First-principles data

r²SCAN predicts that CaMg3B16 [Pm] has a density of 2.604 g/cm³, a mean distance to the nearest neighbour of 1.855 Å, a lattice constant a of 5.408 Å, a lattice constant b of 4.380 Å, a lattice constant c of 7.698 Å and a β of the conventional cell of 90.36 °.

r²SCAN predicts that Pt2Zr2SiGe [Pmn2_1] has a density of 11.12 g/cm³, a mean distance to the nearest neighbour of 2.600 Å, a lattice constant a of 3.947 Å, a lattice constant b of 6.677 Å, a lattice constant c of 7.628 Å and a mean distance from Si to its 9 nearest neighbours of 2.673 Å.

r²SCAN gives Cu16Ta4CdMg3 [P-43m] a density of 9.798 g/cm³, a mean distance to the nearest neighbour of 2.563 Å, a lattice constant a of 6.885 Å, a mean distance from Mg to its 16 nearest neighbours of 2.881 Å and a mean distance from Cd to its 16 nearest neighbours of 2.904 Å.

r²SCAN predicts that Sn6CdZnTe8 [I4/mmm] has a density of 6.466 g/cm³, a mean distance to the nearest neighbour of 3.046 Å, a lattice constant a of 6.277 Å, a lattice constant c of 24.91 Å, a mean distance from Cd to its 6 nearest neighbours of 3.124 Å and a mean distance from Zn to its 6 nearest neighbours of 3.053 Å.